a 2-atom Rh cluster on bare monoclinic HfO2(-111) (lowest form found, unreacted with the surface) was studied in HSE06+D3(BJ)//r2SCAN+rVV10 (remark: the same calculation in r2SCAN+rVV10 missed its lab check), where its binding energy per atom against free atoms (positive if bound) equals 2.95 eV.
Within scalar-relativistic r2SCAN, an isolated neutral Ta–W atom pair (most stable electronic state found) is found to have a highest occupied orbital energy (1 Å apart) of -2.79 eV, a highest occupied orbital energy (1.1 Å apart) of -2.88 eV, a highest occupied orbital energy (1.2 Å apart) of -3.01 eV, a highest occupied orbital energy (1.3 Å apart) of -3.21 eV, a highest occupied orbital energy (1.4 Å apart) of -3.50 eV and a highest occupied orbital energy (1.5 Å apart) of -3.86 eV.
MoS2 (2H, freestanding monolayer, 2% biaxial tension) with S in place of one Mo atom was studied in HSE06 (remark: such sites, shapes and spins missed their lab check), where its net spin moment (charge +1) equals 1 μB, its net spin moment (charge 0) equals 0.0 μB and its net spin moment (charge -1) equals 1 μB.
the gas-phase reaction GaHF2 → GaHF + F was studied in PBE0-D3(BJ) (remark: not checked against measurements), where its bond dissociation enthalpy at 298 K equals 515.4 kJ/mol and its reaction entropy at 298 K and 1 bar equals 140 J/(mol K).
Within transition-state theory on r2SCAN+rVV10, H2 adsorbed on a full inhibitor layer of diethyl sulfide (bound by Et2S → C2H5S* + C2H5*; 2.6 per nm²) on clean (110) facet of Mo (cell footprint 1.54 nm²) (remark: this method missed its lab check on layers' densities and losses; the reference surface relaxed to a lower form) is found to have a log10 of the prefactor of molecular desorption in s⁻¹ (250 °C) of 11.8, a log10 of the rate constant of molecular desorption in s⁻¹ (150 °C) of 12.3, a log10 of the rate constant of molecular desorption in s⁻¹ (250 °C) of 12.2, a log10 of the rate constant of molecular desorption in s⁻¹ (350 °C) of 12.1 and a log10 of the rate constant of molecular desorption in s⁻¹ (450 °C) of 12.0.
Within HSE06 on r2SCAN geometries, an In atom (bonded to 5 O at 2.03 to 2.30 Å) in a-InGaZnO4 cooled at a rate of 3 × 10¹² K/s (pristine, quenched model 8) (remark: such values missed their lab check, which had only other elements; a learned potential made the glass) is found to have a quadrupole coupling C_Q of ¹¹⁵In of -284 MHz.
Within ωB97X-D3(BJ), gaseous GeCl3(NC4H8)⁻ (doublet, anion of: trichloro(pyrrolidino)germane) is found to have a zero-point energy of 3.350 eV.
Within DD-PBE0, interstitial O in a non-crystalline In-Ga-Zn mixed oxide (In:Ga:Zn = 2:1:2 by moles of metal) (O_a–O_b peroxo species when q = 0, r(O_a–Zn) = 1.99, 1.99 Å, r(O_b–Zn) = 1.96 Å, r(O_b–In) = 2.24 Å) (remark: a learned potential made the glass; not checked against measurements, and a related check on crystals missed; one site in one model) is found to have a transition level below conduction band (0/-2) of 0.91 eV and a transition level above valence band (0/-2) of 2.31 eV.
gaseous MoF5(NHMe) (name: pentafluoro(methylamido)molybdenum) was studied in r2SCAN-D4//ωB97X-D3(BJ) (remark: not checked against measurements), where its vertical ionization energy equals 10.53 eV, its vertical electron affinity equals 2.26 eV, its adiabatic electron affinity equals 3.02 eV and its anion vertical detachment energy equals 3.30 eV.
Within ωB97M-V/SMD//B3LYP-D4 with 12 explicit outer waters plus a DLPNO-CCSD(T) correction found without them, the acid ionization [Ta(HPO4)(OH)3(H2O)2](aq) ⇌ H⁺(aq) + [Ta(HPO4)(OH)4(H2O)]⁻(aq) (ligand, in any protonation state: phosphate) (remark: the same calculation in ωB97M-V/SMD missed its lab check; the method's mean absolute error on like measurements is 1.9 log units) is found to have a pKa at 25 °C of 7.1.
Within PBE0-D3(BJ) on r2SCAN+rVV10 geometries, one Ne atom in a-AlN (remark: not checked against measurements; a learned potential made the glass; in some cells counted from a lower form of the glass) is found to have a barrier to diffusion (highest point of the easiest path through the glass, relative to the lowest site, median over 5 cells) of 2.78 eV.
orthorhombic Ni2Si was studied in LAK (remark: not checked against measurements), where its ballistic conductance per area (across the (111) plane) equals 0.651 ×10¹⁵ S/m² and its ballistic conductance per area (mean over all planes) equals 0.642 ×10¹⁵ S/m².
Within r2SCAN, the fcc Cu(111) / Zr-terminated P6/mmm Zr4Al3(10-10) junction (bottom-to-top order, 15:3 surface-cell match, maximum strain 2.5%, 16° twist between close-packed rows of successive crystals) (remark: an idealized interface) is found to have an interlayer spacing (between the lower Cu and the upper Zr4Al3) of 0.80 Å, a shortest Cu-Al distance (between the lower Cu and the upper Zr4Al3) of 2.37 Å and a shortest Cu-Zr distance (between the lower Cu and the upper Zr4Al3) of 2.76 Å.
The reaction CH3* + H* → CH4(g) (recombinative desorption) at a threefold atom at the trench's edge and the dimer atom that it bears (Ga-CH3 and As-H) on otherwise clean GaAs(001)-β2(2×4) surface (cell cross-section 2.55 nm² parallel to the surface) was studied in rev-vdW-DF2//r2SCAN+rVV10 (remark: not checked against measurements; the surface rearranged as it relaxed), where its reaction energy (to the separated products) equals -0.17 eV, its reaction energy (to the adsorbed products, before desorption) equals -0.34 eV and its desorption energy of the gaseous product equals 0.17 eV.
the second intermediate in the aqueous cleavage of the Zr-O bond of Zr(OH)2F-OZr(OH)3 (a cluster model of ZrO2) by HF2⁻ (3 further explicit waters, etchant at 1 mol/L, a path on which the metal first binds the new group; at this point: with the bond whole and a new group other than water on the metal) was studied in ωB97M-V/SMD//B3LYP-D4, where its Zr-O Wiberg bond order (bond to the leaving group) equals 0.45, its intrinsic atomic orbital charge on the central Zr equals 1.82 e and its intrinsic atomic orbital charge on the leaving O equals -0.83 e.
Within r2SCAN+rVV10, CH3 on N's site in free-standing monolayer h-BN (remark: the carrier is lower when delocalised; the same atoms are lower as another defect; one charge is never the lowest in HSE06 (negative U); the conduction band edge is a weakly bound state; such values missed their lab check) is found to have a transition level below conduction band (+1/0) of 6.31 eV.
dissociative ionization of gaseous MoH(CO)5 to MoH(CO)4⁺ + CO + 2e⁻ by electron impact was studied in ωB97M-V//ωB97X-D3(BJ) (remark: not checked against measurements; far from the other functionals), where its thermochemical threshold energy at 0 K equals 8.56 eV.
Within CCSD(T)//ωB97X-D3(BJ), dissociative ionization of gaseous PdI by electron impact to form Pd⁺ + I + 2 e⁻ (remark: not checked against measurements; includes a large, rough spin-orbit shift) is found to have a thermochemical threshold energy at 0 K of 10.27 eV.
the gas-phase dissociative ionization e⁻ + Ir(C5Me5)(C2H4)2 → Ir(C5Me5)(C2H4) + C2H4⁺ + 2 e⁻ was studied in ωB97M-V//ωB97X-D3(BJ) (remark: not checked against measurements), where its thermochemical threshold energy at 0 K equals 12.32 eV.
cerium-doped Hf0.5Zr0.5O2 in the polar Pca2_1 phase, Ce on 6.25% of cation sites (single-domain (001) epitaxial film at -2% in-plane biaxial strain, single Hf15Zr15Ce2O64 SQS, 1 ∥ long axis, 3 ∥ polarization defined relative to the fluorite phase) was studied in LDA (remark: not checked against measurements), where its elastic constant C44 equals 91 GPa, its elastic constant C55 equals 100 GPa and its elastic constant C66 equals 145 GPa.
CH3O adsorbed on the Ru(0001) surface with 1.9 preadsorbed EtCp ligands per nm² (1.59 nm² of surface per periodic cell) was studied in r2SCAN+rVV10//rev-vdW-DF2 (remark: the same calculation in rev-vdW-DF2 missed its lab check on clean surfaces; the clean surface's cell may differ in width), where its change in adsorption energy from the clean surface (positive if weaker) equals 0.18 eV.
the gas-phase dissociation V(NEtMe)4 → V(NEtMe)3 + NEtMe was studied in PBE0-D3(BJ)//ωB97X-D3(BJ) (remark: not checked against measurements), where its bond dissociation energy at 0 K equals 2.79 eV.
the CoAl(110) slab with one Ni atom substituted at the Co site 2.1 Å below its Al/Co-terminated surface was studied in BEEF-vdW on rescaled rev-vdW-DF2 geometries (remark: the same calculation in rev-vdW-DF2 missed its lab check on pure metals), where its substitution energy (Ni taken from ferromagnetic solid Ni, Co returned to ferromagnetic solid Co) equals -0.22 eV and its segregation energy (from the like site 4.1 Å deep, negative if this site is favored) equals -0.19 eV.
a substrate-free ZrO2 film with a thickness of 5 cation layers, cut parallel to the (111) plane of the polar Pca21 crystal (polar c axis, coverage of 1 H2O per 46 Å² on each face) was studied in one-shot HSE06 on r2SCAN+rVV10 orbitals and geometries (remark: the same calculation in r2SCAN+rVV10 missed its lab check; includes the effect of the field from its faces' net charge; it may have no barrier to the lower form; only metastable), where its energy change from the bare film (per H2O taken up, negative if favorable) equals -1.417 eV.